[r²SCAN+U] V₂NbO₆ in Pca2₁: cell volume per atom = 10.6 Å³ per atom
[r²SCAN+rVV10] YLaSiS₅ in P2₁/c: cell volume per atom = 24.3 Å³ per atom
[DFT-r2SCAN] ZnLu₂O₄ in Fd3̄m: cell volume per atom = 13.4 Å³ per atom
[DFT-r2SCAN] Al₄Ir₃Mn₄ in P4/mmm: cell volume per atom = 14.6 Å³ per atom